DFT results

crystal; symmetry; case; theory; remark; result; measured
AgAlSnTeS3; P1; -; GGA-PBEsol; doubtful; hole mass (harmonic mean over directions) 1.028 m_e; -
A-type O3Y2; -; +1.6% biaxial strain in the (0001) plane; r²SCAN; -; "lattice constant a 3.714 Å; lattice constant c 5.743 Å; density 5.465 g/cm³; mean distance to the nearest neighbour 2.293 Å; shortest distance from Y to its first shell of neighbours 2.222 Å; longest distance from Y to its first shell of neighbours 2.579 Å"; unstrained O3Y2 (Ia-3): density = 5.01 g/cm³ (theoretical density)
CaCdSeTe2Zn; C2, No. 5; -; GGA-PBEsol; -; formation energy -0.74 eV/atom; -
Sc2GeSe; R-3m; -; vdW-DF3-opt1; -; volume 20.1 Å³/atom; -
CaMoO6Pb2; C2/m, No. 12; -; HSE; -; lowest optical phonon at the zone centre (negative if imaginary) -50.46 cm⁻¹; -
CdNbNi6; P4/mmm, No. 123; -; GGA-PBEsol; -; bulk modulus 201 GPa; -
LuSe8V2Y; I-4, No. 82; +1.5% biaxial strain in the (001) plane; HSE12; -; calculated band gap 1.16 eV; -
SSeSi; P2_1/c, No. 14; -; rVV10; -; formation energy -0.55 eV/atom; -
H4Li3NaSe4; C2, No. 5; -; TASK; -; hole mass (harmonic mean over directions) 1.280 m_e; -
CrSe6Ti5; P-31m, No. 162; -; DFT-LDA; -; magnetic moment 0.10 μB/atom; -
ordered Sn0.5Ge0.25Si0.25; P-4m2, No. 115; -; r²SCAN; -; volume 27.9 Å³/atom; -
ordered CdSe0.5Te0.5; P-4m2, No. 115; -; GGA-PBEsol; -; volume 31.2 Å³/atom; -
Au2FeSb; I4/mmm, No. 139; -; WC; not the ground state; magnetic moment 0.69 μB/atom; -
AgAlCl6CsFr; F-43m, No. 216; -; r2SCAN+rVV10+SOC; doubtful; hole mass (harmonic mean over directions) 1.304 m_e; -
Cs3KAu2P2; Pm; -; GGA-PBEsol; -; lowest optical phonon at the zone centre (negative if imaginary) 33.47 cm⁻¹; -
β-SrSi2; I41/amd; -; GGA-PBEsol; -; resistivity at 300 K 29.1 μΩ cm; -
F4La2S2Sr; I4/mmm, No. 139; -; HSE; -; volume 18.1 Å³/atom; -
Co2Yb; I4_1/amd, No. 141; -; GGA-PBEsol; doubtful; "density of states within about 0.4 eV of the Fermi level 2.636 states/eV per atom; spin polarisation near the Fermi level -61.05 %"; -
Pd4S; P-42_1c, No. 114; +3.6% uniaxial strain along [100]; HSE; -; volume 15.0 Å³/atom; -
ordered ZnTe0.25S0.75; Pm, No. 6; -; HSE; doubtful: the cells may differ in a second way, such as a distortion that only some of them made, so their differences needn't come from the stated change; calculated band gap 2.04 eV; -
Be2Br3Cl3Cs2; P1, No. 1; -; r²SCAN; -; "mean electronic relative permittivity 2.599; long-wavelength refractive index (mean over directions) 1.612"; -
GeO8SiSr4; F222, No. 22; +0.75% shear strain between [100] and [001]; GGA-PBEsol; without LO-TO splitting; highest zone-center phonon 862 cm-1; -
O4PbSr3; I4mm, No. 107; -; SevenNet-0 (machine-learned potential); doubtful: it includes the strain energy of another functional's geometry; energy of mixing from PbO and SrO in the P4/nmm structure -7.252 meV/atom; -
NiTa; P4/nmm, No. 129; +1.5% biaxial strain in the (001) plane, other dimensions held; PET-MAD-S 1.6 (machine-learned potential); -; lowest optical phonon at the zone centre (negative if imaginary) 128.4 cm⁻¹; -
Ag2InBS4; I-4; -; r2SCAN+D3(BJ); -; electron effective mass 0.20 m_e; -
Ag2Br6Sn; R-3, No. 148; at 4 GPa; r2SCAN+D3(BJ); -; lowest optical phonon at the zone centre (negative if imaginary) 28.74 cm⁻¹; -
PdTiZr; I4mm, No. 107; -; GGA-PBEsol; -; "resistivity times mean free path, ρλ (mean over directions) 12.61 10⁻¹⁶ Ω m²; resistivity times mean free path, ρλ (in the basal plane) 11.74 10⁻¹⁶ Ω m²; resistivity times mean free path, ρλ (along c) 14.81 10⁻¹⁶ Ω m²; Poisson's ratio (Hill average) 0.358; longitudinal speed of sound in a polycrystal 5.107 km/s; transverse speed of sound in a polycrystal 2.403 km/s"; -
RuTi2Zn; P4/mmm, No. 123; -1% uniaxial strain along [001]; MS1; -; "density of states within about 0.2 eV of the Fermi level 0.380 states/eV per atom; mean Fermi velocity 3.243 10⁵ m/s; energy relative to the unstrained cell 0.695 meV/atom; uniaxial stress, positive in tension -1.245 GPa"; -
CuRu3Y2; R-3m, No. 166; -; DFT-LDA; -; formation energy -0.27 eV/atom; -
Br6In2NaY; R3, No. 146; -; DFT-LDA; -; volume 31.1 Å³/atom; -
AlPtTa; F-43m, No. 216; -1.2% uniaxial strain along [110]; r²SCAN; -; "energy relative to the unstrained cell 1.970 meV/atom; uniaxial stress, positive in tension -2.841 GPa"; -
Ni2Si2Yb; I4/mmm, No. 139; -0.75% biaxial strain in the (100) plane; GGA-PBEsol; -; volume 14.3 Å³/atom; -